compound; symmetry; system; theory; density of states within about 0.4 eV of the Fermi energy [states/eV per atom]
Sc8Sn2Se3S3; #12; -; LDA; 0.483
Sr2MgZn4Si3; P-4m2; neutral N interstitial, 30-atom cell; PBEsol; 0.268
6R-tantalum diselenide; #160; Sr_Ta center (site 1 of 2), substitution level 1/8; optPBE-vdW; 0.495
PtNi2Cu5; #55; Ag_Pt center, substitution level 1/4; r2SCAN; 0.739